DFT results

Compound, Space group, System, Functional, Result
In6 N1 P1 Sb4, Pmm2, "neutral vacancy on the In sublattice (next to 2 N), pure-element reservoirs, 24-atom supercell", DFT (r2SCAN), E_f 2.37 eV
Fe2Co5Pt, R3m, -, PET-OMat-S (machine-learned potential), bulk modulus B 184 GPa
Ir3ZnGa2, P4/mmm, "Mg substituting for Zn, 1 in 4", DFT (r2SCAN), unit-cell edge length a 3.022 angstrom; c-axis length 9.050 angstrom; mean dopant–neighbour distance over the 8 closest atoms 2.665 angstrom; per-atom volume change ΔV/V0 0.613 %
Y5AgCu2, I4/mcm, "neutral Y vacancy (14-fold site), 32-atom cell, from the pure elements", PET-OMat-S (machine-learned potential), E_f 0.99 eV